When In1 Na1 S2 (R-3m) (at 300 K) is calculated with DFT (r2SCAN), the frequency below which heat is carried in 100 nm grains (50%) is 80 cm-1 and the frequency below which heat is carried in 100 nm grains (90%) is 202 cm-1.